DFT results

gaseous FeBr(CO)4, name: bromotetracarbonyliron | ωB97X-D3(BJ) | zero-point energy correction: 0.939 eV
gaseous Mo(NtBu)2Cl⁺, singlet, cation of: bis(tert-butylimido)chloromolybdenum | ωB97X-D3(BJ) | zero-point energy correction: 6.995 eV
gaseous Ga(NEt2)3⁻, doublet, anion of: tris(diethylamido)gallium | ωB97X-D3(BJ) | zero-point energy correction: 11.312 eV
gaseous C2F3I⁻, doublet, anion of: trifluoroiodoethylene | ωB97X-D3(BJ) | zero-point energy correction: 0.458 eV | harmonic wavenumber of the lowest-frequency vibration: 37 1/cm | highest normal-mode frequency (harmonic): 1772 1/cm
gaseous ZrCpBr⁺, doublet, cation of: bromo(cyclopentadienyl)zirconium | ωB97X-D3(BJ) | zero-point energy correction: 2.315 eV
gaseous BH2(NHMe)⁺, doublet, cation of: (methylamino)borane | ωB97X-D3(BJ) | zero-point energy correction: 1.989 eV
gaseous V(NEtMe)⁺, quartet, rearranged, cation of: (ethylmethylamido)vanadium | ωB97X-D3(BJ) | zero-point energy correction: 2.997 eV
gaseous HfCl4(OMe2)⁻, doublet, anion of: tetrachloro(dimethyl ether)hafnium | ωB97X-D3(BJ) | zero-point energy correction: 2.354 eV
gaseous Mg(OH)(OtBu)⁻, doublet, anion of: (tert-butoxo)(hydroxo)magnesium | ωB97X-D3(BJ) | zero-point energy correction: 3.737 eV
gaseous ZnH(OEt)⁺, doublet, cation of: ethoxohydridozinc | ωB97X-D3(BJ) | zero-point energy correction: 1.984 eV
gaseous MoCl2(PMe3), name: dichloro(trimethylphosphine)molybdenum | ωB97X-D3(BJ) | zero-point energy correction: 3.203 eV
gaseous Nb(NtBu)⁺, triplet, cation of: (tert-butylimido)niobium | ωB97X-D3(BJ) | zero-point energy correction: 3.456 eV